Sc$_{4}$PS$_{4}$ (space group I4/m) was studied in GGA-PBEsol, where its mean density of states in a window of roughly ±0.4 eV centred on E$_{F}$ equals 0.282 states/eV per atom. Bi substituting for Te (site 1 of 2) in Cd7S2Se3Te2 (space group Cm) (1 in 6) was studied in vdW-DF3-opt2 (remark: doubtful: it includes the strain energy of another functional's geometry), where its substitution energy E$_{sub}$ equals 1.60 eV. SnPb$_{4}$S$_{5}$ (11$\bar{2}$0) (space group R$\bar{3}$m) (4.2 Å film) was studied in GGA-PBEsol, where its mean nearest-neighbour (NN) spacing equals 2.669 Å, its extent of the slab's atomic coordinates along the surface normal equals 2.072 Å and its minimum interatomic distance equals 2.594 Å. Substitutional bromine on the selenium site in Ga$_{4}$HgAs$_{4}$Se (space group R3m) (1 in 4) was studied in PET-OMat-S (machine-learned potential), where its substitution energy E$_{sub}$ equals -0.26 eV. Al$_{2}$Nb$_{3}$ZrC$_{2}$ (11$\bar{2}$0) (space group P3m1) (7.8 Å film) was studied in HSE, where its theoretical E$_{g}$ equals 0.00 eV. GaScMg (001) (space group Pnma) (12.4 Å film) was studied in GGA-PBEsol, where its mean density of states in a window of roughly ±0.2 eV centred on E$_{F}$ equals 0.806 states/eV per atom. La3YTe4O4 (space group C2) was studied in SCAN+rVV10, where its mean density of states in a window of roughly ±0.4 eV centred on E$_{F}$ equals 0.181 states/eV per atom. The (010) surface of CsGeTaS5 (space group P-1) (13.2 Å film) was studied in GGA-PBEsol, where its CBM depth below vacuum equals 4.16 eV.